DFT results

Formula & Symmetry & System & Method & Remark & Result \\
\hline
ordered Ge$_{0.25}$Si$_{0.75}$ & P$\bar{4}$m2, tetragonal & iridium dopant on a silicon site, ordered alloy, Wyckoff 1c, site NN: 4 Si, d$_{avg}$ = 2.36 Å & DD-RSH-CAM & this method missed its lab check & highest stable defect charge state 1 e; lowest stable charge state q -1 e \\
amorphous 2:1:2 indium-gallium-zinc oxide & - & Zn atom (bonded to 4 O at 1.90 to 2.10 Å), defect-free, melt-quenched sample 3 & LAK on r²SCAN geometries & such values missed their lab check; a learned potential made the glass & C_Q(⁶⁷Zn) -24.0 MHz \\
LiSn & P2/m, monoclinic & r2SCAN-relaxed structure, b < a < c & PBEsol + Boltzmann transport with a constant mean free path & the same calculation in r2SCAN missed its lab check; so anisotropic that a polycrystal's value can lie far from the mean & direction-averaged ordinary low-field Hall coefficient R$_H$ at 295 K (negative for electrons) 0.865 ×10⁻¹⁰ m³/C \\
Si$_3$N$_4$ (trisilicon tetranitride) & P6$_3$/m, hexagonal & β-Si$_3$N$_4$-type phase, tensile loading in the [10$\bar{1}$1] direction, all other stresses zero & r2SCAN meta-GGA & - & σ$_{true}$ at 1% tensile strain 3.34 GPa; σ$_{true}$ at 2.5% tensile strain 8.44 GPa; σ$_{true}$ at 5% tensile strain 17.0 GPa; σ$_{true}$ at 7.5% tensile strain 25.5 GPa; σ$_{true}$ at 10% tensile strain 33.8 GPa; σ$_{true}$ at 12.5% tensile strain 41.6 GPa \\
gas-phase dissociative electron attachment e⁻ + ScCl2(OMe) → ScCl2⁻ + OCH3 & - & - & CCSD(T)//ωB97X-D3(BJ) & not checked against measurements; spin-contaminated & thermochemical threshold E$_{th}$(0 K) 3.75 eV \\
zinc-blende GaSb & F-43m & interstitial Na, in the growth that favours it most, with chemical potentials relative to the elements of -0.78 eV for Na & r²SCAN+rVV10 with HSE06 band edges + a hydrogenic model with r²SCAN's band mass & an unsure finite-size correction; a lower state may be missing; not checked against measurements & formation energy at the VBM for charge state 0 1.26 eV \\
bond scission of adsorbed CH$_2$C(C)C(C)CH$_2$O that gives CH$_2$C(C)C(C)CH$_2$* and O* on ruthenium (0001) & - & - & harmonic transition-state theory on rev-vdW-DF2 & this method missed its lab check on barriers & lg(k$_{fwd}$/s⁻¹) at 200 °C 8.6; lg(k$_{fwd}$/s⁻¹) at 300 °C 9.4; lg(k$_{fwd}$/s⁻¹) at 400 °C 10.0; log10 of the backward rate constant in site⁻¹ s⁻¹ at 300 °C and unit coverages -1.6 \\
amorphous In-Ga-Zn oxide (In:Ga:Zn = 1:1:4) & - & Zn atom (bonded to 4 O; 3.08 Å from the defect) at an O vacancy (charge +2; the missing O was bonded to 2 Ga and 1 Zn; nearest metals Zn at 2.6 Å, Ga at 3.0 Å, Zn at 3.1 Å, Ga at 3.1 Å and In at 3.1 Å) & r2SCAN meta-GGA & such values missed their lab check; a learned potential made the glass; includes a lasting rearrangement of the glass; the sign means little, as η is near 1 & C_Q(⁶⁷Zn) 16.2 MHz; quadrupole asymmetry parameter η 0.90 \\
chlorinated monoclinic HfO$_2$($\bar{1}$11) surface at a Cl coverage of 9.2 nm⁻² & - & reaction Hf* + 4 Cl* + 4 CH4(g) → Hf vacancy + Hf(CH3)4(g) + 4 HCl(g) at a top Hf atom (originally bonded to 4 O and 3 Cl), 1.31 nm² supercell & ωB97M-V//r²SCAN+rVV10 & r2SCAN+rVV10 missed its lab check on which materials etch; includes the strain of a crowded layer; may include a rearrangement of the surface & ΔE$_{overall}$ per atom removed 10.60 eV \\
amorphous 2:1:1 indium-gallium-zinc oxide & - & In atom (bonded to 5 O and 1 H; to 6 O without the defect; 2.08 Å from the defect) at an O vacancy holding one H (charge +1; as H on metal; the missing O was bonded to 3 In and 1 Zn; nearest metals Zn at 1.9 Å, In at 2.2 Å, In at 2.4 Å, In at 2.6 Å and In at 3.5 Å) & r2SCAN meta-GGA & not checked against measurements; a learned potential made the glass; without the cell's charged background, about 0.2 eV higher per unit of positive charge; with the core hole its sign may differ & In 1s binding energy shift in the initial-state approximation, relative to the In mean in the pristine film -0.03 eV; initial-state In 1s core-level shift (CLS) from the same atom's binding energy in the pristine structure 0.33 eV \\
adatom of O on free-standing pentagonal monolayer PdS$_2$ & - & - & rev-vdW-DF2 & - & stable charge state at midgap Fermi level 0.00 e \\
gaseous Mo(PhEt)2 & - & name: bis(ethylbenzene)molybdenum & binary-encounter-Bethe (BEB) theory on Hartree-Fock orbitals with an ωB97M-V threshold & not checked against measurements; Hartree-Fock's electronic state may differ from DFT's & total electron impact ionisation cross-section at 50 eV 44.5 Å²; total electron impact ionisation cross-section at 70 eV 46.1 Å²; total electron impact ionisation cross-section at 100 eV 44.3 Å²; total electron impact ionisation cross-section at 200 eV 34.5 Å²; total electron impact ionisation cross-section at 500 eV 20.0 Å²; total electron impact ionisation cross-section at 1000 eV 12.1 Å² \\